r2SCAN predicts that YGeO3 in P4_12_12 has a mass per unit volume of 5.10 g/cm^3, a formation energy with respect to competing phases of 68 meV/atom and a cohesion energy of 6.08 eV/atom.
PBEsol gives Pd6Ni2B in Pmmm a mass per unit volume of 10.89 g/cm^3, a formation energy with respect to competing phases of 60 meV/atom and a DOS at EF of 1.01 per eV per atom.
r2SCAN+rVV10 gives BeHgCu2O5 in C2/m a mass per unit volume of 6.38 g/cm^3, a formation energy with respect to competing phases of 158 meV/atom, a cohesion energy of 4.01 eV/atom and a DOS at EF of 0.15 per eV per atom.
r2SCAN+rVV10 gives B3PS2 in R3m a mass per unit volume of 2.71 g/cm^3, a formation energy with respect to competing phases of 48 meV/atom and a cohesion energy of 5.21 eV/atom.